compound & symmetry & case & method & remark & result \\
\hline
HBr-covered rutile TiO2(110) (1.7 HBr/nm², initially bare) & - & reaction HBr(g) → HBr(surface, split or whole), cell area 1.15 nm² & HSE06//r2SCAN+rVV10 & not checked against measurements; sensitive to the slab's thickness & integral reaction energy at this coverage, averaged from zero coverage -1.21 eV; interval-averaged reaction energy (coverage from 0.9/nm² to the current coverage) -1.16 eV \\
amorphous oxide with a metal composition of In:Ga:Zn = 5:1:3 & - & O atom (bonded to 1 Ga and 2 Zn; 2.49 Å from the defect) at interstitial H (charge +1; as a hydroxyl; nearest metals Zn at 2.4 Å, In at 2.7 Å, Ga at 2.8 Å, In at 2.8 Å and Zn at 3.0 Å) & r²SCAN & such values missed their lab check; a learned potential made the glass & C_Q(¹⁷O) 4.54 MHz; EFG tensor asymmetry 0.60 \\
gas-phase reaction ZrCp2Cl2 + HF → ZrCp2FCl + HCl & - & - & ωB97M(2)//PBE0-D3(BJ) & not checked against measurements; the barrier from the reactants' complex may be much higher & enthalpy of activation at 298 K (one step, relative to separated reactants) 16.3 kJ mol⁻¹ \\
the reaction SiHN(CH3)2* → SiN(CH3)2* + H* on Si-terminated tetragonal WSi2(112) & - & - & harmonic transition-state theory on RPBE//rev-vdW-DF2 & the barrier may be too low, as DFT didn't follow the whole path & common logarithm of the rate constant of the back reaction in s⁻¹ per site, at 300 °C and unit coverages 7.4 \\
cubic TiC & Fm-3m, No. 225 & bound H–vacancy pair, with the vacancy on the C site,, hydrogen with 6 Ti in its first coordination shell & r²SCAN & rough, from a coarse k-mesh & Ω_rel 0.0 Å^3 \\
zero-bias MIM junction of FE Hf0.5Zr0.5O2(001) (Pca2_1) with W(110) on both sides & - & 8 cation layers thick, ordered alloy under -2% biaxial strain, bcc W strained to match the film, abrupt interfaces, single domain, polarization relative to cubic fluorite & LDA on r2SCAN+rVV10 geometries & the same calculation in HSE06 missed its lab check & φBn at the interface where P points from the electrode into the film 1.36 eV; electron barrier Φe at the interface with positive bound polarization charge 1.56 eV; hole injection barrier at the electrode from which the polarization points away 2.61 eV; p-type SBH (polarization into the interface) 2.42 eV \\
reaction cyclo[C(CHC)CH(O)CHCCCH]* → cyclo[C(CH)CH(O)CHCCCH]* + C* on Ru(10-11) & - & - & RPBE//rev-vdW-DF2 & - & forward activation barrier from the adsorbed reactant 1.23 eV \\
the gas-phase dissociative electron attachment e⁻ + TiCl2(OH)2 → TiCl2(OH) + OH⁻ & - & - & B2GP-PLYP-D3(BJ)//ωB97X-D3(BJ) & not checked against measurements & 0 K thermochemical threshold energy 2.73 eV \\
H2O⁺ + W(CO)5 + 2e⁻ fragmentation channel of gas-phase W(CO)5(OH2) under electron impact & - & - & PBE0-D3(BJ)//ωB97X-D3(BJ) & not checked against measurements & 0 K thermochemical threshold energy 13.29 eV \\
fluorinated monoclinic HfO2(-111), with 18.3 F per nm² & - & ligand transfer F* + AlCl(CH3)2 → CH3* + AlFCl(CH3), which hands CH3 to a top Hf atom (originally bonded to 5 F and 3 O; already with 2 CH3 in place of as many F), 1.31 nm² cell & r2SCAN+rVV10 & this method missed its lab check on barriers; a higher saddle may lie on the way; a surface atom is also pulled from its site; the barrier may be largely the molecule's release from another site; the starting surface has a lower form; the surface is metastable, as it has a lower form & intrinsic barrier from the adsorbed state 1.46 eV; energy of the transition state relative to the isolated reactants 0.04 eV; reverse barrier from the adsorbed products 1.14 eV; overall barrier including desorption (largest rise from any state to a later one) 2.62 eV \\
In-Zn-O in the amorphous phase (In:Zn at. ratio 1:5) & - & 11 O atoms (those within 4 Å of the defect) at an O vacancy (charge 0; the missing O was bonded to 1 In and 3 Zn; nearest metals Zn at 1.6 Å, Zn at 1.7 Å, In at 2.2 Å, Zn at 2.6 Å and Zn at 3.1 Å) & r²SCAN & not checked against measurements; a learned potential made the glass & average initial-state O 1s BE shift vs. the same atoms in the defect-free cell 0.04 eV \\
bare Co(0001) slab & - & Mo atom (bonded to 5 Cl, and to 4 Co of the surface) of intact adsorbed MoCl5, 1.19 nm⁻² coverage & r2SCAN ΔSCF on r2SCAN+rVV10 geometries & not checked against measurements; at best metastable, as a reacted form is lower; about the mean of a spin-split line; less sure for a transition metal in a compound & initial-state part of the Mo 3d5/2 shift (relative to Mo bonded to 6 C in gaseous hexacarbonylmolybdenum, after adding the adsorbate-free surface's work function) 2.03 eV \\
quartz (SiO2) & P3221, No. 154 & F substitutional on O, lowest-energy structure taken separately for each charge & HSE06 & not checked against measurements & P_min (q = +1, EF at VBM), lowest principal value of the elastic dipole tensor Pij (P > 0 for expansion) -2.2 eV; middle eigenvalue of the elastic dipole tensor, charge state +1, EF at the valence band maximum (positive for lattice expansion) -0.2 eV; P_max(q = +1, EF = E_VBM), largest eigenvalue of the elastic dipole tensor (positive = expansion) 0.6 eV \\
monoclinic (P21/c) Hf0.5Zr0.5O2 with Al on 6.25% and Y on 6.25% of cation sites and compensating vacancies on 3.12% of O sites & - & relaxed lattice parameters and positions (zero stress), one Hf14Zr14Al2Y2O62 SQS, no configurational averaging & LDA & not checked against measurements & mean high-frequency relative permittivity 4.92 \\
orthorhombic Si2N2O & Cmc21, No. 36 & vacant O site, spin-1/2 center with charge +1, near-Cs symmetry & PBEsol on HSE06 geometries & this charge is never the stable one & N↑ − N↓ summed over all N atoms 0.36 electrons; N↑ − N↓ summed over all O atoms 0.04 electrons; N↑ − N↓ summed over all Si atoms 0.60 electrons \\
the gas-phase ion-pair formation e⁻ + B(GeH3)Cl2 → BCl2⁺ + GeH3⁻ + e⁻ & - & - & ωB97M-V//ωB97X-D3(BJ) & not checked against measurements & 0 K thermochemical threshold energy 9.06 eV \\
gas-phase negative ion formation via e⁻ + NbF3 → NbF2 + F⁻ & - & - & PBE0-D3(BJ)//ωB97X-D3(BJ) & not checked against measurements; a ground state's spin is unsure & 0 K thermochemical threshold energy 2.36 eV \\
the reaction CHCHCCHCH* → CHCHCCHC* + H* on Si-terminated C49-TiSi2(021) (axes a < c < b) & - & - & rev-vdW-DF2 & this method missed its lab check & forward activation barrier from the adsorbed reactant 0.70 eV \\
V_O + N near the interface of a-Al2O3 on a-InGaZnO4 & - & 2.0 Å into the a-Al2O3 from interface 1 & HSE06 & one site in one model; includes a wider rearrangement of the stack; this method missed its lab check & ε(+3/+2) − E_VBM, a-InGaZnO4 1.51 eV \\
cubic NiSi2(210) surface & Fm-3m, No. 225 & outer planes as cut: Ni/Si2/Ni/Si2 at depths of 0.0/0.6/1.2/1.8 Å & r2SCAN+rVV10//rev-vdW-DF2 & not checked against measurements & E_surf (at mid-range chemical potentials) 1.79 J/m2 \\
tetragonal Ti2N & P42/mnm, No. 136 & Mn dissolved, chemical potentials bounded by the elemental phases or spontaneous vacancy formation, competing compounds not considered & optB86b-vdW on r2SCAN geometries & not checked against measurements & equilibrium Ea for interstitial diffusion from the ground-state site, Ti-rich 2.00 eV; equilibrium Ea for interstitial diffusion from the ground-state site, N-rich 4.17 eV \\
gas-phase reaction MoO2(acac)2 → MoO2(CH3C(O)CHC(CH2)O) + Hacac & - & Hacac: acetylacetone (enol), acac: acetylacetonate & RPBE//PBE0-D3(BJ) & not checked against measurements & ΔH_298K of reaction 120.4 kJ mol⁻¹ \\
cubic Al3Li & Pm-3m, No. 221 & Li self-interstitial, two Li atoms sharing one Li site, pair axis roughly ∥ ⟨001⟩ & r²SCAN & - & ΔV_rel, 108-site supercell 16.3 Å^3; Q_Bader(Li_i) 0.80 e \\
electron-induced heterolytic cleavage NHBr2 → NBr2⁺ + H⁻ in the gas phase & - & - & CCSD(T)//ωB97X-D3(BJ) & not checked against measurements & 0 K thermochemical threshold energy 12.30 eV \\